With DFT (PBEsol), we obtain for the step edge parallel to [010] between (100) terraces of cubic iridium (Fm-3m, No. 225) (unreconstructed, one layer high) (remark: not checked against measurements; not resolved from the numerical error) a prefactor A of the repulsive energy per unit length A/w² between steps a distance w apart of 298 meV Å.

Calculations on the step along [1-11] on the (110) surface of RuAl (Pm-3m) (unreconstructed, one layer high) with DFT (PBEsol) (remark: not checked against measurements; not resolved from the numerical error) yield a prefactor A of the repulsive energy per unit length A/w² between steps a distance w apart of -35 meV Å.

With LDA on rescaled PBEsol geometries, we obtain for the open [11-2] step on the (111) surface of cubic copper (Fm-3m, No. 225) (unreconstructed, one layer high) (remark: not checked against measurements; fitted to a few narrow terraces) a prefactor A of the repulsive energy per unit length A/w² between steps a distance w apart of 147 meV Å.

With RPBE on rescaled PBEsol geometries, we obtain for the B step edge (close-packed, triangular microfacet) on the (111) face of cubic rhodium (Fm-3m, No. 225) (unreconstructed, one layer high) (remark: not checked against measurements; not resolved from the numerical error) a prefactor A of the repulsive energy per unit length A/w² between steps a distance w apart of 161 meV Å.

With LDA on rescaled PBEsol geometries, we obtain for the step edge parallel to [0001] between (10-10) terraces of hexagonal ruthenium (P6<sub>3</sub>/mmc, No. 194) (unreconstructed, one layer high) (remark: not checked against measurements; fitted to a few narrow terraces) a prefactor A of the repulsive energy per unit length A/w² between steps a distance w apart of 259 meV Å.

With r²SCAN+rVV10 on rescaled PBEsol geometries, we obtain for the step along [1-10] on the (110) surface of Ta (Im-3m) (unreconstructed, one layer high) (remark: not checked against measurements; run without spin, though a magnetic state lies lower; not resolved from the numerical error) a prefactor A of the repulsive energy per unit length A/w² between steps a distance w apart of 60 meV Å.

Calculations on the type A step (close-packed edge, {100}-type riser) between (111) terraces of cubic aluminum (Fm-3m, No. 225) (unreconstructed, one layer high) with DFT (PBEsol) (remark: not checked against measurements; not converged with the slab's thickness or the k-mesh; not resolved from the numerical error) yield a prefactor A of the repulsive energy per unit length A/w² between steps a distance w apart of 209 meV Å.

With DFT (PBEsol), we obtain for the step along [010] on the (100) surface of TiN (Fm-3m) (unreconstructed, one layer high) (remark: not checked against measurements; fitted to a few narrow terraces) a prefactor A of the repulsive energy per unit length A/w² between steps a distance w apart of 852 meV Å.

With DFT (PBEsol), we obtain for the step edge parallel to [001] between (110) terraces of cubic nickel monoaluminide (Pm-3m, No. 221) (unreconstructed, one layer high) (remark: not checked against measurements; fitted to a few narrow terraces) a prefactor A of the repulsive energy per unit length A/w² between steps a distance w apart of 631 meV Å.